According to r²SCAN, monoclinic C3 Cr4 Nb2 [P2_1/m, No. 11] has a cell volume per atom of 11.7 A^3/atom.

According to r²SCAN, tetragonal Al1 Mn2 Pt1 [I4/mmm, No. 139] has an E_form of -0.62 eV atom⁻¹.

At the r²SCAN+rVV10 level, orthorhombic Ge1 Te4 Y2 [Pnma, No. 62] shows a theoretical electronic band gap of 1.12 eV.

According to r²SCAN, monoclinic Ge1 Sc6 [P2_1, No. 4] has a ρ_calc of 3.50 g/cm^3, an E_compound − E_competing phases of 61 meV per atom, a cohesive energy Ec of 4.30 eV atom⁻¹ and a total density of states (TDOS) at EF of 0.75 per eV per atom.

According to r²SCAN+rVV10, Cu4AlP2 [Pmm2] has a net magnetization of 0.00 Bohr magnetons per atom.

At the r²SCAN level, monoclinic Ca2 La2 O5 [C2/m, No. 12] shows a cell volume per atom of 16.1 A^3/atom.

At the r²SCAN level, hexagonal Be4 N4 Si1(21-30) [P6_3mc, No. 186] shows a surface energy per unit area of 1.89 J/m².

According to r²SCAN, monoclinic Cu4 O3 Zn1 [P2_1/c, No. 14] has an E_form of -0.74 eV atom⁻¹.

At the r²SCAN+U level, orthorhombic Ca1 In2 Ni1 O5 [Pmc2_1, No. 26] shows an E_form of -2.06 eV atom⁻¹.

According to r²SCAN+U, monoclinic Cl7 Fe2 Fr1 [C2/m, No. 12] has a maximum local moment m_max of 4.05 μB, a magnetisation μ0M of 0.00 T and an E(lowest non-FM order) − E(FM) of -1 meV per magnetic atom.

According to r²SCAN+rVV10, monoclinic Co1 Rh1 Te6 Zr1 [Pm, No. 6] (NSP calculation) has a cell volume per atom of 25.2 A^3/atom.

According to r²SCAN, monoclinic Rh2 Se5 Si1 [P2/m, No. 10] has a cell volume per atom of 21.7 A^3/atom.